Simulation summary

K4HgAs2 (space group R-3m) was studied in r²SCAN, where its formation energy equals -0.57 eV atom⁻¹.
Within r²SCAN, SrTh(PO4)2 (space group #2) is found to have a formation energy of -3.23 eV atom⁻¹.
Cs2LiLuBr6 (space group Fm-3m) was studied in r2SCAN+rVV10, where its formation energy equals -2.07 eV atom⁻¹.
La4PoO4Se (space group #123) was studied in r2SCAN+rVV10, where its formation energy equals -3.33 eV atom⁻¹.
NaCaIBr2 (space group Cmcm) was studied in r²SCAN, where its formation energy equals -1.94 eV atom⁻¹.
Within r²SCAN, PtAuAl4 (space group #123) is found to have a formation energy of -0.73 eV atom⁻¹.
K3Sn3BiAs2 (space group #36) was studied in r²SCAN, where its formation energy equals -0.44 eV atom⁻¹.
Zn3SeS2 (space group #160) was studied in r²SCAN, where its formation energy equals -0.93 eV atom⁻¹.